DFT results

Calculations on cyclo[CH(SiH)CHCHCHCH](ads) on NiSi2(111), Si-terminated with rev-vdW-DF2 (remark: this method missed its lab check) yield a formation energy (against SiH4(g), CH4(g) and H2(g)) of 4.82 eV.